Computed values

non-crystalline InGaZnO₄, O atom (neighbours Ga at 1.84 Å (which has 4 O), Ga at 2.09 Å (5 O), Zn at 2.25 Å (5 O), In at 2.25 Å (6 O)), defect-free, quenched sample 1, 1 eV broadening, energy scale calibrated to ZnO's measured peak by LAK with a full core hole on r²SCAN geometries (remark: such values missed their lab check; a learned potential made the glass) → onset of the O K-edge absorption (where the cross-section reaches 0.25 Mb) 532.09 eV, centroid of the O K-edge absorption (over 528 to 548 eV) 538.28 eV, peak energy of the O K-edge absorption (1st of 2 peaks) 533.5 eV, peak energy of the O K-edge absorption (2nd of 2 peaks) 538.2 eV